We ran r²SCAN+rVV10 on Th₂BI₂ (space group R-3m) and found that its modulus of elasticity in shear is 21 GPa and its Young's modulus of elasticity is 52 GPa.
We ran r²SCAN on RhSb (space group Pnma) and found that its modulus of elasticity in shear is 64 GPa and its Young's modulus of elasticity is 167 GPa.
We ran r²SCAN on GdI₂Br (space group C2/m) and found that its modulus of elasticity in shear is 3 GPa and its Young's modulus of elasticity is 9 GPa.
When Y₃GeN₂ (space group P6₃/mmc) is calculated with r²SCAN, the modulus of elasticity in shear is 82 GPa and the Young's modulus of elasticity is 202 GPa.
When rock-salt tin antimonide (space group Fm-3m) is calculated with r²SCAN+rVV10, the modulus of elasticity in shear is 33 GPa and the Young's modulus of elasticity is 83 GPa.
We ran r²SCAN on Pd₂Te (space group Pnma) and found that its modulus of elasticity in shear is 17 GPa and its Young's modulus of elasticity is 49 GPa.
We ran r²SCAN on FeTbSi (space group P4/nmm) and found that its modulus of elasticity in shear is 48 GPa and its Young's modulus of elasticity is 123 GPa.
When Ti₃MgN₄ (space group Cmmm) is calculated with r²SCAN, the modulus of elasticity in shear is 200 GPa and the Young's modulus of elasticity is 478 GPa.
When Zn2In2S5 (space group P63mc) is calculated with r²SCAN+rVV10, the modulus of elasticity in shear is 24 GPa and the Young's modulus of elasticity is 64 GPa.
We ran r²SCAN+rVV10 on HfTe₄ (space group P4/mcc) and found that its modulus of elasticity in shear is 25 GPa and its Young's modulus of elasticity is 60 GPa.
We ran r²SCAN on GaSrH₅ (space group Pnma) and found that its modulus of elasticity in shear is 17 GPa and its Young's modulus of elasticity is 41 GPa.
When Ni6GeO8 (space group Fm-3m) is calculated with r²SCAN+U, the modulus of elasticity in shear is 101 GPa and the Young's modulus of elasticity is 257 GPa.
We ran r²SCAN on alpha-sodium metavanadate and found that its modulus of elasticity in shear is 21 GPa and its Young's modulus of elasticity is 52 GPa.
When CdBa₃O₄ (space group R-3c) is calculated with r²SCAN, the modulus of elasticity in shear is 30 GPa and the Young's modulus of elasticity is 79 GPa.
When Al₄NiY (space group Cmcm) is calculated with GGA-PBEsol, the modulus of elasticity in shear is 63 GPa and the Young's modulus of elasticity is 156 GPa.
We ran r²SCAN+rVV10 on Sn₂CdAs₂ (space group I4₁/amd) and found that its modulus of elasticity in shear is 19 GPa and its Young's modulus of elasticity is 51 GPa.